Simulation summary

Formula	Space group	Theory	Worst-axis ρ_0λ [×10⁻¹⁶ Ω m²]
Mn2B3	No. 63	r2SCAN meta-GGA	19.9
Y3Rh2Sn7	No. 65	r2SCAN meta-GGA	40.7
Ba2RhGa2	No. 12	r2SCAN meta-GGA	57.6
BaRh3In2	No. 191	r2SCAN meta-GGA	25.8